Computed values

At the r²SCAN+U fit to orders level, KCo3O4 (space group P3_121) (transition: Curie) shows a Curie–Weiss temperature ΘCW from exchange parameters fitted to magnetic orderings of -394 K.